Computed values

At the GGA-PBE level, perovskite potassium trifluoronickelate [Pm3̄m, cubic] (remark: not the ground state) shows a largest spin moment on one atom of 1.827 μB. Measurements on it find an ordered moment of 2.2 μB (perovskite, for Ni).
According to GGA-PBEsol, MnFe2Pd3Ni6 [Pmm2] has a formation energy of -0.1 eV/atom.